DFT-LDA predicts that monoclinic Cu2CdSiSSe3 in Cm, no. 8 has an electron effective mass m* of 0.08 mₑ.